Computed values

Calculations on the aqueous conversion of [Zn(HPO4)(H2O)5] (octahedral, singlet, ligand bound by 1 phosphoryl O, protonated at phosphoryl O) to [Zn(HPO4)(H2O)4] (trigonal bipyramidal, singlet, ligand bound by 1 phosphoryl O, protonated at phosphoryl O) (balanced by liquid water; ligand, in any protonation state: phosphate) with ωB97M-V/SMD//B3LYP-D4 with no outer waters (remark: not checked against measurements) yield a standard Gibbs energy change at 25 °C of 8.4 kJ mol⁻¹. With ωB97M-V/SMD//B3LYP-D4 with no outer waters, we obtain for the aqueous conversion of [Zr(CO3)(OH)2(H2O)3] (pentagonal bipyramidal, singlet, ligand bound by 2 O) to [Zr(CO3)(OH)2(H2O)2] (trigonal prismatic, singlet, ligand bound by 2 O) (balanced by liquid water; ligand, in any protonation state: carbonate) (remark: not checked against measurements) a standard Gibbs energy change at 25 °C of 20.0 kJ mol⁻¹. With r2SCAN-D4/SMD//B3LYP-D4 with no outer waters, we obtain for the aqueous conversion of [Co(C2H6O7P2)(H2O)4] (octahedral, quartet, ligand bound by 2 phosphoryl O, protonated at alcohol O and phosphoryl O ×2) to [Co(C2H6O7P2)(H2O)3] (octahedral, quartet, ligand bound by 1 alcohol OH and 2 phosphoryl O, protonated at coordinated alcohol O and phosphoryl O ×2) (balanced by liquid water; ligand, in any protonation state: 1-hydroxyethane-1,1-diphosphonate) (remark: not checked against measurements) a standard Gibbs energy change at 25 °C of 7.3 kJ mol⁻¹. With ωB97M-V/SMD//B3LYP-D4 with no outer waters, we obtain for the aqueous conversion of [Ba(C2H6O7P2)(H2O)6] (distorted capped square antiprismatic, singlet, ligand bound by 1 alcohol OH and 2 phosphoryl O, protonated at coordinated alcohol O and phosphoryl O ×2) to [Ba(C2H6O7P2)(H2O)5] (dodecahedral, singlet, ligand bound by 1 alcohol OH and 2 phosphoryl O, protonated at coordinated alcohol O and phosphoryl O ×2) (balanced by liquid water; ligand, in any protonation state: 1-hydroxyethane-1,1-diphosphonate) (remark: not checked against measurements) a standard Gibbs energy change at 25 °C of 1.1 kJ mol⁻¹. Calculations on the aqueous conversion of [TaO(C2HO4)(C2O4)(H2O)2] (pentagonal bipyramidal, singlet, ligand bound by 4 carboxyl O, protonated at carboxyl O) to [Ta(C2O4)2(OH)(H2O)2] (pentagonal bipyramidal, singlet, ligand bound by 4 carboxyl O) (balanced by liquid water; ligand, in any protonation state: oxalate) with ωB97M-V/SMD//B3LYP-D4 with no outer waters (remark: not checked against measurements) yield a standard Gibbs energy change at 25 °C of -5.8 kJ mol⁻¹. With PBE0-D3(BJ)/SMD//B3LYP-D4 with no outer waters, we obtain for the aqueous conversion of [La(C2H6O7P2)(H2O)6]⁺ (square antiprismatic, singlet, ligand bound by 2 phosphoryl O, protonated at alcohol O and phosphoryl O ×2) to [La(C2H6O7P2)(H2O)6]⁺ (dodecahedral, singlet, ligand bound by 2 phosphoryl O, protonated at alcohol O and phosphoryl O ×2) (ligand, in any protonation state: 1-hydroxyethane-1,1-diphosphonate) (remark: not checked against measurements) a standard Gibbs energy change at 25 °C of 0.1 kJ mol⁻¹. Calculations on the aqueous conversion of [In(NH3)(OH)(H2O)4]²⁺ (octahedral, singlet) to [In(NH3)(OH)(H2O)5]²⁺ (pentagonal bipyramidal, singlet) (atom balance closed with H2O(liq)) with r2SCAN-D4/SMD//B3LYP-D4 with no outer waters (remark: not checked against measurements) yield a standard Gibbs energy change at 25 °C of 10.0 kJ mol⁻¹. With ωB97M-V/SMD//B3LYP-D4 with no outer waters, we obtain for the aqueous conversion of [Ti(C2H4NO2)2(OH)2] (distorted octahedral, singlet, ligand bound by 2 amine N and 2 carboxyl O) to [TiO(C2H4NO2)(C2H5NO2)(OH)] (trigonal bipyramidal, singlet, ligand bound by 1 amine N and 2 carboxyl O, protonated at amine N) (balanced by liquid water; ligand, in any protonation state: glycinate) (remark: not checked against measurements) a standard Gibbs energy change at 25 °C of 16.3 kJ mol⁻¹.